Calculated properties

bilayer of WSiGeN4 (N-Si-N-W-N-Ge-N from the bottom) on MoSi2N4 in AbBcBbA CbBaBbC stacking, sites lettered from the bottom, anions in capitals, strained to a common lattice by rev-vdW-DF2 with spin-orbit coupling (remark: not checked against measurements) -> calculated band gap 1.36 eV
antiparallel bilayer of Sb2Te3 in AbCaB CbAcB stacking, sites lettered from the bottom, anions in capitals by DFT (LDA) (remark: not checked against measurements) -> calculated band gap 0.38 eV
beryllium- and zirconium-codoped wurtzite AlN, with 12.5% and 12.5% of cation sites occupied, respectively, stress-free, one quasi-random Al36Be6Zr6N48 cell, uniform polarization reversal through the layered hexagonal structure by HSE06 on r2SCAN+rVV10 geometries -> calculated band gap (at the transition state) 2.22 eV
polar orthorhombic (Pca21) ZrO₂ with Sn on 6.25% of the cation sites, (001) film at 0% biaxial strain, one quasi-random Zr30Sn2O64 cell, lowest unconstrained path found for polarization reversal in 32 formula units by HSE06 on r2SCAN+rVV10 geometries -> calculated band gap (at the transition state) 5.66 eV
rock salt ZnO with Co on 8.33% of the cation sites, stress-free, one quasi-random Zn44Co4O48 cell by HSE06 on r2SCAN+rVV10 geometries (remark: this method missed its lab check) -> calculated band gap (counting any defect levels) 2.49 eV
(Li, Y) co-doped layered hexagonal ZnO with 8.33% Li and 8.33% Y on the cation sites, layers held flat, stress-free, one quasi-random Zn40Li4Y4O48 cell by DFT (PBEsol) (remark: the same calculation in HSE06 missed its lab check) -> calculated band gap (counting any defect levels) 0.98 eV
monoclinic P21/c Hf₀.₅Zr₀.₅O₂ with 3.12% Sr substitution on the cation sublattice and, on the O sublattice, 1.56% charge-compensating plus 3.12% uncompensated vacancies, stress-free, one quasi-random Zr16Hf15SrO61 cell by hybrid DFT (HSE06) (remark: not checked against measurements) -> calculated band gap (counting any defect levels) 1.69 eV
polar orthorhombic Hf₀.₅Zr₀.₅O₂ (space group Pca2_1) with 3.12% of the cations replaced by Ca and 3.12% by W, stress-free, one quasi-random Hf15Zr15CaWO64 cell, uniform polarization reversal through the tetragonal structure by HSE06 on r2SCAN+rVV10 geometries -> calculated band gap (at the transition state) 4.30 eV
lanthanum–gadolinium co-doped tetragonal Hf₀.₅Zr₀.₅O₂ (P42/nmc), on 6.25% and 6.25% of cation sites respectively, with 3.12% of O sites vacant as compensation, stress-free, one quasi-random Hf14Zr14La2Gd2O62 cell by DFT (r2SCAN) (remark: not checked against measurements; the tetragonal cell has distorted in this method; 4f levels left out) -> calculated band gap (counting any defect levels) 4.44 eV
tetragonal (P42/nmc) ZrO2 with Sc on 12.5% of the cation sites and compensating vacancies on 3.12% of the O sites, clamped to the polar phase's (111) plane at 0% biaxial strain, in its own lowest orientation, one quasi-random Zr28Sc4O62 cell by HSE06 on r2SCAN+rVV10 geometries (remark: not checked against measurements) -> calculated band gap (counting any defect levels) 5.62 eV
bilayer of HfSSe (Se-Hf-S from the bottom) on SnS₂ in AbC BaC stacking, sites lettered from the bottom, anions in capitals, strained to a common lattice by DFT (LDA) (remark: not checked against measurements) -> calculated band gap 0.40 eV
bilayer of ZrSSe (Se-Zr-S from the bottom) on SnSe₂ in AbC AcB stacking, sites lettered from the bottom, anions in capitals, strained to a common lattice by HSE06 on r2SCAN+rVV10 geometries (remark: not checked against measurements) -> calculated band gap 1.33 eV
bilayer of SnSSe (S-Sn-Se from the bottom) in AbC AcB stacking, sites lettered from the bottom, anions in capitals by rev-vdW-DF2 with spin-orbit coupling (remark: not checked against measurements) -> calculated band gap 0.44 eV
(Ge, Ti) co-doped monoclinic ZrO₂ (P21/c) with 6.25% Ge and 6.25% Ti on the cation sites, stress-free, one quasi-random Zr28Ge2Ti2O64 cell by DFT (PBEsol) (remark: not checked against measurements) -> calculated band gap (counting any defect levels) 3.01 eV
polar orthorhombic (Pca21) Hf₀.₅Zr₀.₅O₂ with Ti on 12.5% of the cation sites, (111) film at -2% biaxial strain, one quasi-random Hf14Zr14Ti4O64 cell by DFT (r2SCAN) (remark: not checked against measurements) -> calculated band gap (counting any defect levels) 3.41 eV